Simulation summary

crystal & symmetry & case & functional & remark & result \\
\hline
RbPrO₂ & R-3m, no. 166 & - & HSE06 & 4f levels left out & calculated band gap 4.79 eV \\
Cs3(SeH)Se & P21/c & - & r2SCAN+rVV10 & - & self-trapped hole (STH) level above Ev 0.59 eV; hole self-trapping energy 0.23 eV \\
In₂MoO₆(110) surface & P4₂/mnm, no. 136 & - & r²SCAN & - & E_vac − E_VBM 7.13 eV \\
GeSiSe₃ & C2/m, no. 12 & - & r2SCAN+D4 & - & atomic volume 25.5 Å³/atom \\
SrFeTeO₆ & C2, no. 5 & - & HSE06 & - & calculated minimum direct energy gap 2.21 eV; calculated band gap with SOC 2.05 eV \\
PbLa2O2 & I4/mmm & - & r2SCAN+rVV10 & - & modulus of rigidity 33 GPa; Young's modulus E 83 GPa \\
Hf₅Ti₃N(10-10) surface & P6₃/mcm, no. 193 & - & r²SCAN & - & work function Φ 3.00 eV \\
La3Ni4P4O2 & I4/mmm & - & r²SCAN & - & volumetric mass density 6.31 g/cm3; energy above the convex hull of competing phases 11 meV/atom; E_coh 5.53 eV per atom; density of states at the Fermi level 0.39 per eV per atom \\
La3Ga5HfO14 & P321 & - & PBEsol, at the ground state's structure & - & Ce(III) 5d level depth below EC (est.) -0.30 eV \\
half-Heusler LiMgBi & F-43m & - & the study of doping limits (r2SCAN, against HSE06's band edges) & - & n-type Fermi-level limit below EC -0.10 eV; Fermi-level limit for hole doping, measured upward from the top of the valence band 0.06 eV \\
PbCuAsO₄(011) surface & P-1, no. 2 & - & r²SCAN & - & specific surface energy 0.31 J/m^2 \\
CuGaSeS & I2₁2₁2₁, no. 24 & Ni(Ga) & the study of a defect (r2SCAN, against HSE06's band edges) & - & formation energy of the defect with the Fermi level at mid-gap, under growth conditions that favour it 0.10 eV \\
Cu₂Ga₂SeS₃ & C2, no. 5 & - & the study of doping limits (r2SCAN, against HSE06's band edges) & - & n-type Fermi-level limit below EC 0.65 eV; Fermi-level limit for hole doping, measured upward from the top of the valence band -0.26 eV \\
Zn₂SiO₅ & Imm2, no. 44 & - & r2SCAN+rVV10 & - & E_f -1.89 eV per atom \\
CoNi8Sn2S2 & I-4m2 & - & r²SCAN & - & atomic volume 13.0 Å³/atom \\
gamma-pentaniobium trisilicide & - & - & PBEsol & - & total magnetic moment per atom 0.00 μB per atom \\
LiScCr₂O₈ & I-4m2, no. 119 & - & r2SCAN+U & - & total magnetic moment per atom 0.00 μB per atom \\
Ti₄C₃N & Pm-3m, no. 221 & - & r²SCAN & - & modulus of rigidity 210 GPa; Young's modulus E 503 GPa \\
Zn2TeO5 & C2/c & - & r²SCAN & - & calculated band gap 1.88 eV \\
MoTeSe & P6₃mc, no. 186 & - & rev-vdW-DF2 & - & E_f -0.45 eV per atom \\
ErAgSn(10-13) surface & P6₃mc, no. 186 & - & r2SCAN+rVV10 & - & specific surface energy 1.41 J/m^2 \\
Ba₂Mg₃F₁₀ & C2/m, no. 12 & - & r²SCAN & - & total magnetic moment per atom 0.00 μB per atom \\
olivine-type Cd2GeO4 & Pnma & (301) surface & r²SCAN & - & specific surface energy 0.87 J/m^2 \\
SrHgHf₇O₁₆ & R3, no. 146 & - & PBE0 & - & E_f -3.31 eV per atom \\